formula  symmetry  functional  result
pyrite-type zinc dioxide  -  WC  Poisson's ratio (Hill average) 0.304; longitudinal speed of sound in a polycrystal 7.107 km/s; transverse speed of sound in a polycrystal 3.769 km/s; elastic Debye temperature 589.1 K
TiPtCu4  F-43m  HSE06  Poisson's ratio (Hill average) 0.343
Fe₂Pd₂Ni₅  C2/m, monoclinic  PBEsol  Poisson's ratio (Hill average) 0.317; longitudinal speed of sound in a polycrystal 5.779 km/s; transverse speed of sound in a polycrystal 2.992 km/s; elastic Debye temperature 440.1 K
HfSb  P213  r²SCAN  Poisson's ratio (Hill average) 0.277; longitudinal speed of sound in a polycrystal 4.204 km/s; transverse speed of sound in a polycrystal 2.334 km/s; elastic Debye temperature 275.9 K
Pb₆HfO₈  Fm3̄m, cubic  SevenNet-0 (machine-learned potential)  Poisson's ratio (Hill average) 0.323; longitudinal speed of sound in a polycrystal 3.649 km/s; transverse speed of sound in a polycrystal 1.865 km/s; elastic Debye temperature 234.8 K
Hf₃Pb  Pm3̄m, cubic  HSE06  Poisson's ratio (Hill average) 0.277; longitudinal speed of sound in a polycrystal 3.667 km/s; transverse speed of sound in a polycrystal 2.036 km/s; elastic Debye temperature 239.7 K
Sc₃MgO  Pm3̄m, cubic  PBEsol  Poisson's ratio (Hill average) 0.206; longitudinal speed of sound in a polycrystal 7.363 km/s; transverse speed of sound in a polycrystal 4.478 km/s; elastic Debye temperature 567.0 K
Co₃Si₇  Im3̄m, cubic  PBEsol  Poisson's ratio (Hill average) 0.238
AgTeF₆  Fm3̄m, cubic  PBEsol  Poisson's ratio (Hill average) 0.385
antiperovskite Ti₃TlC  -  r²SCAN  Poisson's ratio (Hill average) 0.265; longitudinal speed of sound in a polycrystal 5.915 km/s; transverse speed of sound in a polycrystal 3.343 km/s; elastic Debye temperature 446.4 K
SrPdP  P2₁3, cubic  PBEsol  Poisson's ratio (Hill average) 0.341; longitudinal speed of sound in a polycrystal 4.562 km/s; transverse speed of sound in a polycrystal 2.243 km/s; elastic Debye temperature 269.8 K
Sc₆Sn₂N  Fm3̄m, cubic  PBEsol  Poisson's ratio (Hill average) 0.281; longitudinal speed of sound in a polycrystal 5.443 km/s; transverse speed of sound in a polycrystal 3.002 km/s; elastic Debye temperature 370.3 K